{"formula": "PH3/monolayer MoSe2, freestanding", "case": "0.66 intact molecules per nm²", "xc": "r²SCAN+rVV10", "shortest nonbonded distance from P of the adsorbed species to Se of the substrate surface [Å]": 3.58, "largest change in P-H bond length on adsorption [Å]": 0.002}